At the DFT-LDA level, ordered Ga0.2Al0.8P [Imm2] shows a calculated band gap of 1.4 eV.